DFT results

| Compound | Symmetry | Case | Method | Remark | eQV_zz/h at the ¹⁷O nucleus [MHz] | N↑ − N↓ in the atom's Voronoi cell [electrons] |
|---|---|---|---|---|---|---|
| HfO2 | Pca21 | Zr on Hf's site next to a vacancy of O, charge -1, spin 1/2, on the O site with 4 Hf at a mean 2.18 Å, about C1 symmetry, nucleus: O with 2 Hf at 2.01 to 2.08 Å and 1 Zr at 2.21 Å, 2.21 Å from the atom with the most spin | r2SCAN on HSE06 geometries | the electron may be partly the host's own | 1.73 | 0.053 |
| corundum (Al2O3) | - | F-Y pair (F_O–Y_Al), charge 0, spin 1/2, about C1 symmetry, nucleus: O with 3 Al at 1.77 to 1.91 Å and 1 Y at 2.22 Å, 2.22 Å from the atom with the most spin | r2SCAN on HSE06 geometries | this charge is never the stable one | 2.62 | 0.069 |